DFT results

| formula | symmetry | method | result | experiment |
|---|---|---|---|---|
| KHg3 | Pm-3m, #221 | r²SCAN | crystal density 8.92 g/cm³; decomposition energy (negative if stable) 39 meV/atom; cohesive energy of the solid 0.78 eV per atom; N(EF) 0.39 per eV per atom | - |
| Sr2CaAl3Si3 | P-62m, #189 | r²SCAN | crystal density 2.91 g/cm³; decomposition energy (negative if stable) 7 meV/atom; cohesive energy of the solid 3.84 eV per atom; N(EF) 0.38 per eV per atom | - |
| AlBF6 | Fm-3m | GGA-PBE | crystal density 3.09 g/cm³; decomposition energy (negative if stable) 459 meV/atom; cohesive energy of the solid 4.79 eV per atom | - |
| CdI2-type VBr2 | P-3m1, #164 | r2SCAN+U | crystal density 4.29 g/cm³; decomposition energy (negative if stable) -220 meV/atom | density = 4.52 g/cm³ (CdI2 type, 293 K, pyknometry) |